Calculated properties

| crystal | symmetry | case | theory | remark | result |
|---|---|---|---|---|---|
| intermetallic Ru4CoNiAl6 | #65 | (001) plane strained biaxially by -1% | GGA-PBEsol | doubtful | density of states within about 0.4 eV of the Fermi level 0.511 states/eV per atom; spin polarisation near the Fermi level -12.36 %; largest spin moment on one atom 0.345 μB |
| La5Si3 | I4/mcm | - | r²SCAN+D3(BJ) | - | density of states within about 0.4 eV of the Fermi level 0.882 states/eV per atom |